An H atom (neighbours In at 1.72 Å (which has 4 O); nearest O at 2.52 and 2.66 Å) at an O vacancy holding one H (charge +1; as H on metal; the missing O was bonded to 2 In and 2 Zn; nearest metals In at 1.9 Å, Zn at 2.5 Å, In at 2.6 Å, Zn at 3.0 Å and Zn at 3.4 Å) in In-Ga-Zn oxide (amorphous, 1:1:2 metal atomic ratio) was studied in DFT (r2SCAN) (remark: such values missed their lab check, which had only other elements; a learned potential made the glass), where its C_Q (e²qQ/h) of ²H equals 0.060 MHz and its EFG tensor asymmetry equals 0.07.

Within rev-vdW-DF2, the reaction Hf(N(CH3)2)2(NH2)* + H* → Hf(N(CH3)2)(NH2)* + HN(CH3)2* on Hf/N-terminated HfN(100) (remark: this method missed its lab check; the program warned about an electronic state; a lower minimum lies just before the saddle; only an estimate, as no saddle converged) is found to have a barrier height from the separately adsorbed reactants of 1.51 eV.

Within r2SCAN + Boltzmann transport with a constant mean free path, InNbS2 (P-6m2) (r2SCAN structure) (remark: this method missed its lab check; the bands' parts of the mean Hall coefficient nearly cancel, so unequal scattering could change even its sign) is found to have an initial slope dρ_H/dB of the ordinary Hall resistivity for B ∥ a at 295 K (negative if electron-like) of 1.09 ×10⁻¹⁰ m³/C, a low-field ordinary R$_{H}$ (295 K, H ∥ c) of 2.05 ×10⁻¹⁰ m³/C and an orientation-averaged normal Hall coefficient at 295 K (low field, negative for n-type conduction) of 1.41 ×10⁻¹⁰ m³/C.

Within PBE0-D3(BJ), the gas-phase reaction cyclo[C(CH3)(SiH3)CHCHCHCH] → cyclo[C(CH2)CHCHCHCH] + SiH4 is found to have a ν$_{imag}$ of the transition state (magnitude) of 775 cm-1, a C-H bond length in the transition state (breaking bond) of 1.323 Å, a Si-C bond length in the transition state (breaking bond) of 2.509 Å and a length of the forming Si-H bond in the transition state of 1.635 Å.

Within DFT (PBEsol), h-BN-like AlN with 27.1% Sc substitution on the cation sublattice, layers constrained to be planar (ε$_{xx}$ = ε$_{yy}$ = 0% referred to the wurtzite phase's (0001) plane, one SQS realization, Al$_{35}$Sc$_{13}$N$_{48}$) (remark: not checked against measurements) is found to have an energy difference from the wurtzite film, E − E$_{film}$(wurtzite) of 231.1 meV per formula unit.

Within DD-PBE0 on HSE06 geometries, C on Si's site next to Ge on Si's site in α-quartz SiO2 (P3221) (charge -1, spin 1/2, about C1 symmetry, nucleus: Si with 4 O at 1.58 to 1.63 Å, 3.25 Å from the atom with the most spin) (remark: this charge is never the stable one) is found to have a spin density integrated over the atom's Voronoi cell of 0.005 electrons.

Within rev-vdW-DF2//r2SCAN+rVV10, the reaction N(surface) + 3 HBr(g) → 3 Br(surface) + NH3(g) on initially bare AlN(10-10), after replacing 4.3 N per nm² by 3 Br each (0.93 nm² cell) (remark: not checked against measurements; a rebuilt layer, which a real surface needn't reach) is found to have an average ΔE of reaction over the coverage range from zero to the present coverage of -2.96 eV and a mean energy change of the reaction on going from 3.2 nm⁻² to this coverage of -1.17 eV.

[Cu(H$_{2}$O)$_{6}$]²⁺ + CO$_{3}$²⁻ = [Cu(CO$_{3}$)(H$_{2}$O)$_{4}$] + 2 H$_{2}$O (aqueous) (ligand, in any protonation state: carbonate) was studied in LC-ωPBE-D3(BJ)/SMD//B3LYP-D4 with no outer waters (remark: the same calculation in ωB97M-V/SMD missed its lab check; the method's mean absolute error on like measurements is 8.8 log units), where its binding constant expressed as log10 K at 25 °C equals 23.6.

A hafnium–oxygen divacancy in monoclinic HfO$_{2}$ (P2$_{1}$/c) (charge -1, spin 1/2, on the O site with 3 Hf at a mean 2.08 Å, about C1 symmetry, nucleus: O with 3 Hf at 2.04 to 2.11 Å, 2.55 Å from the atom with the most spin) was studied in hybrid DFT (HSE06) (remark: this charge is never the stable one), where its smallest-magnitude principal value of the ¹⁷O hyperfine tensor equals 0.12 MHz, its intermediate-magnitude principal value of the ¹⁷O hyperfine tensor equals 0.45 MHz, its ¹⁷O A-tensor eigenvalue of largest magnitude equals -9.49 MHz and its core-polarization contribution to the ¹⁷O isotropic hyperfine coupling constant equals 2.41 MHz.

Within detailed balance with unit sticking on optB88-vdW//rev-vdW-DF2, SiH3OCH(CH2N(CH3)2)(CH3) adsorbed on Ni/Si-terminated NiSi(010) (axes b < a < c) (remark: the same calculation in rev-vdW-DF2 missed its lab check on binding energies) is found to have a base-10 logarithm of the desorption rate constant in s⁻¹ at 200 °C of 3.7, a base-10 logarithm of the desorption rate constant in s⁻¹ at 300 °C of 6.5 and a base-10 logarithm of the desorption rate constant in s⁻¹ at 400 °C of 8.4.

Within DFT (r2SCAN), the fcc Cu(111) / ThSi2-type LaSi2(100) junction (listed from the bottom up, matched at 22:2 surface cells, strained by up to 2.5%, each crystal's close-packed rows turned from the last one's by 12°) (remark: this method missed its lab check; an idealized interface) is found to have a work of adhesion between lower Cu and upper LaSi$_{2}$ of 1.97 J/m2.

P in place of one Al atom in the top plane of the Al/Co-terminated CoAl(110) surface was studied in RPBE on rescaled rev-vdW-DF2 geometries (remark: the same calculation in rev-vdW-DF2 missed its lab check on pure metals), where its ΔE$_{sub}$ (P from PH$_{3}$(g) − 3/2 H$_{2}$(g), Al to Al(s)) equals -0.36 eV and its impurity segregation energy, E(this site) − E(same site type 4.1 Å deep) equals -1.05 eV.